Calculated properties

4H-CSi, substitutional Mg impurity at the Si site paired with a native C interstitial, 4H polytype, charge +1, Cs symmetry, local vibrational mode: the 3rd highest of 8, mostly of atoms other than the defect's C and Mg; DFT (r2SCAN) (remark: may lie within the host's longitudinal optical band); harmonic wavenumber: 983 cm-1
dissociation of adsorbed CH3OH into CH3O* and H* on Ir(111) bearing 1.9 hexafluoroacetylacetonate per nm², 1.61 nm² cell, hfac: hexafluoroacetylacetonate; optB88-vdW//rev-vdW-DF2 (remark: the same calculation in rev-vdW-DF2 missed its lab check on clean surfaces' barriers; the barrier may be too high, as the path starts above the reactants' lowest state; the clean surface's cell may differ in width); energy of the transition state less that on the clean surface, both relative to the gas: 0.10 eV
amorphous multicomponent oxide with In, Ga and Zn cations in a mole ratio of 2:3:1, O atom (bonded to 1 In and 2 Ga; 3.38 Å from the defect) at interstitial H (charge -1; as H on metal; nearest metals In at 1.7 Å, Zn at 2.7 Å, Zn at 2.9 Å, Ga at 3.3 Å and Ga at 3.8 Å); HSE06 on r2SCAN geometries (remark: such values missed their lab check; a learned potential made the glass; usually not the lowest form at this charge; includes a lasting rearrangement of the glass); quadrupole coupling C_Q of ¹⁷O: 6.28 MHz
bare TiN(100), ordered monolayer of the carboxylic acid C8H8O2 (R-COOH → RCOO* + ½ H2, R = benzyl), 4.48 molecules per nm², 2 per cell; BEEF-vdW on rev-vdW-DF2 geometries (remark: not checked against measurements); reaction energy per molecule (from the uncoated surface and the gas, negative if favourable): -2.28 eV; work function of the uncoated surface: 3.14 eV
rutile O2Sn, substitutional Nb impurity at the Sn site paired with a substitutional Zn impurity at the Sn site, in its lowest form at each charge; hybrid DFT (HSE06) (remark: not checked against measurements); relaxation volume (charge -1, Fermi level at the valence band top): -0.1 Å³; relaxation volume (charge -1, Fermi level at the conduction band bottom): -8.9 Å³; slope of the formation energy with tensile biaxial strain in the (001) plane (charge -1, Fermi level at the valence band top): -25 meV/%; slope of the formation energy with tensile strain under uniaxial stress along [100] (charge -1, Fermi level at the valence band top): -5 meV/%
gas-phase oxidative addition Rh(C2H4)2(acac) + PH3 → RhH(C2H4)2(acac)(PH2), acac: acetylacetonate; ωB97X-D3(BJ); Hirshfeld charge on the Rh in the product: 0.36 e
amorphous indium-zinc oxide (2:1 In:Zn), O atom (bonded to 3 In and 1 Zn at 2.10 to 2.30 Å), defect-free, quenched sample 7; HSE06 on r2SCAN geometries (remark: such values missed their lab check; a learned potential made the glass); quadrupole coupling C_Q of ¹⁷O: 1.37 MHz
bare AlN(10-10), surface N atom (bonded to 3 Al, and to Ge of the adsorbate; level with the adsorbate-free surface's top heavy atom) beside reacted GeH4 (split into GeH3 (on N) and H (on Al)), coverage 1.08 per nm²; r2SCAN+rVV10 (remark: other products may be lower); shortest bond length N-Al: 1.90 Å; longest bond length N-Al: 1.95 Å; bond length N-Ge (to the adsorbate): 1.85 Å